Calculated properties

plattnerite (lead dioxide), under biaxial strain of +2.4% in the (100) plane
functional: DFT (PBEsol)
unit-cell edge length c: 3.495 Å
ρ_calc: 9.236 g cm⁻³
mean NN distance: 2.166 Å
shortest O–X distance (X in the first shell): 2.166 Å
maximum first-shell bond length around oxygen: 2.207 Å
εzz (z normal to the (100) plane): -3.834 %
observed: unstrained PbO2 (P42/mnm): density 9.37 g/cm³ (298 K); unstrained PbO2 (rutile, P42/mnm): a = 4.946, c = 3.379 Å

Br1 Cl3 Sr4 Te2 (Cm)
functional: PET-OMat-S+D3(BJ) (machine-learned potential)
S-wave velocity of the polycrystalline material: 1.877 km s⁻¹
Debye temperature from elastic constants: 196.5 K

Bi1 F6 Sb1 (Amm2)
functional: r2SCAN meta-GGA
ε∞ (isotropic average): 3.340
n_avg (long-wavelength limit, mean over directions): 1.828

KRbIn2As2O (Cm), +1.5% shear strain between [010] and [100]
functional: HSE06 hybrid DFT
calculated smallest valence-to-conduction band gap at the same k-point: 1.460 eV
ΔE vs. the undeformed cell: 0.368 meV/atom
shear stress: 0.289 GPa

Cd2 S1 Se2 Sn1 (P3m1)
functional: DFT (PBEsol)
electron effective mass: 0.64 m_e

Cd4 Mg1 Se4 Te1 (Imm2)
functional: PET-OMat-S (machine-learned potential)
V/N: 30.6 Å^3/atom

Sr2ZnO3 (Pnma), +2% biaxial strain in the (100) plane, other dimensions held
functional: HSE06 hybrid DFT
calculated smallest valence-to-conduction band gap at the same k-point: 4.059 eV

Al3 Cu1 Ni1 Pt1 (P4mm)
functional: DFT (PBEsol)
lowest q = 0 optical phonon frequency ν_opt (minus sign if imaginary): 88.84 cm-1
ρab (phonon-limited, 300 K): 11.24 μΩ cm
e-ph resistivity at 300 K (I ∥ c): 17.42 μΩ cm
total EPC strength λ: 0.501
300 K electron mean free path: 12.23 nm